Calculated properties

Q: What does DFT-HSE06 give for an arsenic substitutional on aluminum in tetragonal GaAlSb2 in P-4m2, No. 115 (an ordered alloy) (remark: a charge may not be stable; spin-orbit coupling matters here, and is left out)?
A: The (+2/+1) double donor level above the valence band is 0.23 eV and the (+2/+1) double donor level below the conduction band is 0.87 eV.

Q: What does HSE06 (relaxed in HSE06) give for O interstitial in amorphous In2O3 (at a site where it rests at charge 0 as a peroxide ion, with O bonded to In at 2.20 Å, In at 2.49 Å, In at 2.58 Å, In at 2.65 Å, and O bonded to In at 2.21 Å, In at 2.27 Å, In at 2.31 Å) (remark: a learned potential made the glass; not checked against measurements, and a related check on crystals missed; one site in one model)?
A: The (0/-2) transition level above the valence band is 1.45 eV.

Q: What does DFT-HSE06 give for a lead substitutional on calcium in cubic CaF2 (remark: spin-orbit coupling matters here, and is left out; the host's gap may be too narrow)?
A: The (-3/-4) transition level above the valence band is 9.13 eV and the (-3/-4) transition level below the conduction band is 0.31 eV.

Q: What does r2SCAN+rVV10 + SOC give for Pb_Mo in free-standing monolayer 2H-MoS2 (remark: the same atoms are lower as another defect; such values missed their lab check)?
A: The (+1/0) donor level above the valence band is 0.15 eV, the (+1/0) donor level below the conduction band is 1.58 eV, the Fermi-level position of the +1/0 charge-state transition, with the vacuum level as zero is -5.97 eV, the (0/-1) acceptor level above the valence band is 0.99 eV, the (0/-1) acceptor level below the conduction band is 0.74 eV and the Fermi-level position of the 0/-1 charge-state transition, with the vacuum level as zero is -5.14 eV.

Task: estimate the DFT-HSE06 result for interstitial Ru inside the layer in free-standing monolayer 2H-WS2 (remark: the same atoms are lower as another defect; its charges may be different centres; such values missed their lab check).
Answer: (+1/0) donor level above the valence band 0.47 eV, (+1/0) donor level below the conduction band 1.90 eV, Fermi-level position of the +1/0 charge-state transition, with the vacuum level as zero -5.65 eV, (0/-1) acceptor level above the valence band 2.52 eV, (0/-1) acceptor level below the conduction band -0.16 eV and Fermi-level position of the 0/-1 charge-state transition, with the vacuum level as zero -3.59 eV

Task: estimate the DD-PBE0 on r2SCAN geometries result for interstitial La in amorphous HfSiO4 (mean over cells' lowest sites) (remark: not checked against measurements; a learned potential made the glass; a charge between them is left out, as it didn't stay on the guest).
Answer: (+3/+1) transition level above the valence band 5.06 eV

Task: estimate the HSE06 on r2SCAN geometries result for an extra Al atom in amorphous Ge2As3Se5 (mean over cells' lowest sites) (remark: not checked against measurements; a learned potential made the glass; the guest binds to a flaw of the glass in some cells; a charge between them is left out, as it didn't stay on the guest).
Answer: (+3/+1) transition level above the valence band 0.08 eV

Q: What does r2SCAN+rVV10 give for NO_Se substitutional complex in monolayer 1T-PtSe2 without substrate (remark: such values missed their lab check)?
A: The (+1/0) donor level above the valence band is -0.08 eV, the (+1/0) donor level below the conduction band is 1.65 eV and the Fermi-level position of the +1/0 charge-state transition, with the vacuum level as zero is -6.03 eV.

Q: What does DFT-HSE06 give for 2H-WSe2 (monolayer, free-standing), defect: OH2_Se (remark: the same atoms are lower as another defect; such values missed their lab check)?
A: The (+1/0) donor level above the valence band is 0.41 eV, the (+1/0) donor level below the conduction band is 1.67 eV and the Fermi-level position of the +1/0 charge-state transition, with the vacuum level as zero is -5.07 eV.

Task: estimate the DD-r2SCAN result for a pair made of a carbon substitutional on nitrogen and a nitrogen vacancy in beta-Si3N4 (on the N site with 3 Si neighbours at a mean 1.73 Å and the N site with 3 Si neighbours at a mean 1.74 Å, net spin 1 μB at charge -1 and 0 μB at charge -2, in a metastable form at charge -2) (remark: the pair isn't bound at some charges).
Answer: (-1/-2) double acceptor level above the valence band 4.57 eV and (-1/-2) double acceptor level below the conduction band 2.38 eV

Q: What does DD-RSH-CAM give for interstitial W in HfSiO4 in I41/amd (remark: a lower state may be missing; spin-orbit coupling matters here, and is left out; less sure for a partly filled d or f shell; a charge may not be stable; this method missed its lab check)?
A: The (+5/+4) transition level above the valence band is 3.60 eV, the (+5/+4) transition level below the conduction band is 5.29 eV, the (+4/+3) transition level above the valence band is 3.64 eV and the (+4/+3) transition level below the conduction band is 5.26 eV.

Q: What does DFT-HSE06 give for substitutional vanadium in diamond (C) (net spin 1 μB at charge 0 and 2 μB at charge -1)?
A: The (0/-1) acceptor level above the valence band is 3.00 eV and the (0/-1) acceptor level below the conduction band is 2.29 eV.

Task: estimate the DD-r2SCAN result for the oxygen self-interstitial in orthorhombic HfO2 in Pca2_1, No. 29 (net spin 0 μB at charge +2 and 1 μB at charge +1, in a metastable form at charge +1) (remark: one charge is never the lowest (negative U)).
Answer: (+2/+1) double donor level above the valence band 2.31 eV and (+2/+1) double donor level below the conduction band 4.56 eV

Task: estimate the DFT-HSE06 result for a rhodium substitutional on zirconium in HfZrO4 in P2_1, No. 4 (an ordered alloy) (remark: not converged with the cell's size; less sure for a partly filled d or f shell; a charge may not be stable; the carriers may be the host's own; the host's gap may be too narrow).
Answer: (+3/+2) triple donor level above the valence band 0.27 eV and (+3/+2) triple donor level below the conduction band 5.46 eV

Q: What does HSE06 on r2SCAN geometries give for an extra Ti atom in hydrogenated amorphous silicon carbonitride (SiCN:H) with 21% H (mean over cells' lowest sites) (remark: not checked against measurements; the glass is a bond-switching model; the guest binds to a flaw of the glass in some cells)?
A: The (+2/+1) double donor level above the valence band is 1.31 eV and the (+1/0) donor level above the valence band is 1.40 eV.

Task: estimate the DD-PBE0 on r2SCAN geometries result for an interstitial La atom in densified a-SiO2 (mean over cells' lowest sites) (remark: not checked against measurements; the glass is a bond-switching model).
Answer: (+3/+1) transition level above the valence band 5.18 eV

Task: estimate the G0W0@r2SCAN + r2SCAN relaxation energies result for a copper substitutional on zinc in orthorhombic MgZnO2 in Pmc2_1, No. 26 (an ordered alloy) (remark: less sure for a partly filled d or f shell; the host's gap may be too narrow; a doubtful quasiparticle; not converged with the cell's size; not checked against measurements).
Answer: (0/-1) acceptor level above the valence band 4.65 eV

Q: What does DD-RSH-CAM give for Br on N's site in BN in F-43m?
A: The (+2/+1) double donor level above the valence band is 5.09 eV, the (+2/+1) double donor level below the conduction band is 1.45 eV, the (+1/0) donor level above the valence band is 5.54 eV and the (+1/0) donor level below the conduction band is 1.00 eV.

Q: What does DD-RSH-CAM give for vanadium (V, which isn't a vacancy) on Y's site in rhombohedral YOF in R-3m (remark: less sure for a partly filled d or f shell; the carriers may be the host's own; a charge may not be stable; the host's gap may be too wide; this method missed its lab check)?
A: The (-3/-4) transition level above the valence band is 8.07 eV and the (-3/-4) transition level below the conduction band is 0.46 eV.

Q: What does DFT-r2SCAN give for the silicon self-interstitial in zinc-blende SiC (net spin 1 μB at charge +1 and 0 μB at charge 0) (remark: one charge is never the lowest (negative U); this method missed its lab check)?
A: The (+1/0) donor level above the valence band is 1.12 eV and the (+1/0) donor level below the conduction band is 0.60 eV.

Q: What does DD-RSH-CAM give for an erbium substitutional on cerium in cubic CeO2 (remark: r2SCAN misplaces the host's 4f levels; this method missed its lab check)?
A: The (+3/+2) triple donor level above the valence band is 0.86 eV, the (+3/+2) triple donor level below the conduction band is 4.28 eV, the (+2/+1) double donor level above the valence band is 1.52 eV, the (+2/+1) double donor level below the conduction band is 3.62 eV, the (+1/-1) transition level above the valence band is 1.55 eV and the (+1/-1) transition level below the conduction band is 3.58 eV.

Task: estimate the DD-r2SCAN result for hydrogen at an interstitial site in quartz-type GeO2 (net spin 1 μB at charge 0 and 0 μB at charge -1) (remark: one charge is never the lowest (negative U)).
Answer: (0/-1) acceptor level above the valence band 5.81 eV and (0/-1) acceptor level below the conduction band 2.02 eV

Q: What does DD-RSH-CAM give for a palladium substitutional on magnesium in tetragonal MgZnSe2 in P-4m2, No. 115 (an ordered alloy) (remark: less sure for a partly filled d or f shell)?
A: The (+1/0) donor level above the valence band is 0.81 eV, the (+1/0) donor level below the conduction band is 2.94 eV, the (0/-1) acceptor level above the valence band is 1.92 eV and the (0/-1) acceptor level below the conduction band is 1.83 eV.

Task: estimate the DFT-HSE06 result for Ni on Ba's site in rhombohedral BaTiO3 in R3m (remark: less sure for a partly filled d or f shell; a charge may not be stable; the carriers may be the host's own; the host's gap is unsure; this method missed its lab check).
Answer: (-1/-2) double acceptor level above the valence band 3.88 eV and (-1/-2) double acceptor level below the conduction band 0.28 eV

Task: estimate the DFT-HSE06 result for a cobalt substitutional on zinc in cubic ZnS (net spin 3 μB at charge 0 and 2 μB at charge -1).
Answer: (0/-1) acceptor level above the valence band 3.02 eV and (0/-1) acceptor level below the conduction band 0.35 eV

Task: estimate the G0W0@r2SCAN + r2SCAN+rVV10 relaxation energies result for an erbium substitutional on molybdenum in 2H-MoTe2 in P6_3/mmc, No. 194 (remark: a charge may not be stable; not converged with the cell's size; not checked against measurements; 4f levels left out).
Answer: (-2/-3) triple acceptor level above the valence band 1.03 eV

Q: What does DD-r2SCAN give for a zinc substitutional on yttrium in C-type Y2O3 (on the Y site with 6 O neighbours at a mean 2.28 Å, net spin 2 μB at charge +1 and 1 μB at charge 0) (remark: the same atoms are lower as another defect)?
A: The (+1/0) donor level above the valence band is 1.58 eV and the (+1/0) donor level below the conduction band is 5.23 eV.

Task: estimate the DFT-HSE06 result for a pair made of a sulfur substitutional on arsenic and a gallium vacancy in cubic GaAs (net spin 1 μB at charge -1 and 0 μB at charge -2).
Answer: (-1/-2) double acceptor level above the valence band 0.49 eV and (-1/-2) double acceptor level below the conduction band 0.86 eV

Task: estimate the DD-RSH-CAM result for a titanium substitutional on bismuth in rhombohedral Bi2Se3 (remark: spin-orbit coupling matters here, and is left out; less sure for a partly filled d or f shell; this method missed its lab check).
Answer: (+1/0) donor level above the valence band 0.27 eV and (+1/0) donor level below the conduction band 0.48 eV

Q: What does DFT-HSE06 give for iron at an interstitial site in cubic ZnTe in F-43m, No. 216 (remark: a lower state may be missing; spin-orbit coupling matters here, and is left out; less sure for a partly filled d or f shell; a charge may not be stable; the guest may have taken a host atom's site; this method missed its lab check)?
A: The (+1/0) donor level above the valence band is 1.91 eV, the (+1/0) donor level below the conduction band is 0.42 eV, the (0/-1) acceptor level above the valence band is 2.01 eV and the (0/-1) acceptor level below the conduction band is 0.32 eV.

Task: estimate the DFT-HSE06 result for a tin substitutional on sulfur in cubic Zn4SeS3 in P-43m, No. 215 (an ordered alloy) (remark: the host's gap may be too narrow).
Answer: (+4/+2) transition level above the valence band 0.60 eV, (+4/+2) transition level below the conduction band 2.44 eV, (+2/+1) double donor level above the valence band 0.81 eV, (+2/+1) double donor level below the conduction band 2.22 eV, (+1/0) donor level above the valence band 1.32 eV and (+1/0) donor level below the conduction band 1.71 eV

Q: What does G0W0@r2SCAN + r2SCAN relaxation energies give for a rhodium substitutional on gallium in zinc-blende GaP in F-43m, No. 216 (remark: less sure for a partly filled d or f shell; not converged with the cell's size; not checked against measurements)?
A: The (+1/0) donor level above the valence band is 0.67 eV and the (0/-1) acceptor level above the valence band is 1.35 eV.